{"compound": "hydroxyl-terminated α-Al2O3(0001) at a bridging OH coverage of 15.3 nm⁻²", "system": "surface O atom (bonded to H and 2 Al, and to Al of the adsorbate; donating 2 H bonds to O; 0.1 Å above the adsorbate-free surface's top heavy atom) beside the adsorbed product of the step O-AlMe(OiPr)* + H2O2 → O-Al(OMe)(OiPr)* + H2O (earlier: AlMe2(OiPr) monomer binds at O-H and loses Me as CH4), coverage 0.73 per nm²", "method": "HSE06 ΔSCF on r2SCAN+rVV10 geometries", "remark": "its lab check passed, but had no case like this; the product may have lower forms", "O 1s core-level binding energy (CLBE, from the surface's pre-adsorption vacuum level, aligned to one measured peak) [eV]": 536.14, "O 1s relative binding energy (substrate line set to zero) [eV]": 1.98}
{"compound": "aminated m-HfO2(001) with 3.8 bridging NH2/nm² and 3.8 bridging OH/nm²", "system": "O atom (bonded to H and O; accepting an H bond from N, donating an H bond to O) of intact adsorbed H2O2, coverage 0.95 per nm²", "method": "r2SCAN ΔSCF on r2SCAN+rVV10 geometries", "remark": "its lab check passed, but had no case like this; the surface is metastable, as it has a lower form; less sure, as electrons probably drifted into a level that the hole pulls down", "O 1s core-level binding energy (CLBE, from the surface's pre-adsorption vacuum level, aligned to one measured peak) [eV]": 537.63, "O 1s relative binding energy (substrate line set to zero) [eV]": 2.92, "O 1s XPS shift due to final-state effects, measured from the substrate's own peak [eV]": 0.64}
{"compound": "(001)-oriented monoclinic ZrO2 after surface hydroxylation (7.5 × 10¹⁴ OH/cm² in bridging sites)", "system": "surface O atom (bonded to 2 Zr, and to Al of the adsorbate; 0.2 Å below the adsorbate-free surface's top heavy atom) beside the adsorbed product of the step O-H* + AlMe2(OiPr) → O-AlMe(OiPr)* + CH4, coverage 0.93 per nm²", "method": "PBEsol ΔSCF on r2SCAN+rVV10 geometries", "remark": "its lab check passed, but had no case like this; the product may have lower forms", "O 1s core-level binding energy (CLBE, from the surface's pre-adsorption vacuum level, aligned to one measured peak) [eV]": 535.52, "O 1s relative binding energy (substrate line set to zero) [eV]": 0.39}
{"compound": "(101) face of alpha-cristobalite SiO2 carrying 4.9 hydroxyls per square nanometre as single silanols", "system": "surface O atom (bonded to Si, and to Si of the adsorbate; 0.1 Å above the adsorbate-free surface's top heavy atom) beside the adsorbed product of the step O-SiHCl2* + O3 → O-SiCl2(OOOH)* (earlier: SiHCl3 binds at O-H and loses Cl as HCl), coverage 0.61 per nm²", "method": "HSE06 ΔSCF on r2SCAN+rVV10 geometries", "remark": "its lab check passed, but had no case like this; the product may have lower forms", "O 1s core-level binding energy (CLBE, from the surface's pre-adsorption vacuum level, aligned to one measured peak) [eV]": 538.32, "O 1s relative binding energy (substrate line set to zero) [eV]": 0.37}